First-principles data

SrCa12Ag6 (Im-3) was studied in r2SCAN, where its elastic constant C11 equals 37.5 GPa, its elastic constant C12 equals 15.5 GPa and its elastic constant C44 equals 6.0 GPa.
Within r2SCAN, Nb5MoMn4 (P4/mmm) is found to have a resistivity × MFP, worst axis of 17.8 ×10⁻¹⁶ Ω m².